r2SCAN+rVV10 run on bare (0001) face of beta-Si3N4, O atom (bonded to H and O, and to Si of the surface) of intact adsorbed H2O2, adsorption density 0.67 nm⁻² (remark: the surface is metastable, as it has a lower form; at best metastable, as a reacted form is lower) finished: O–H bond length = 0.98 angstrom, d(O–O) = 1.45 angstrom, d(O–Si_surf) = 1.81 angstrom, vertical offset Δz from the highest non-H atom of the pre-adsorption surface = 1.2 angstrom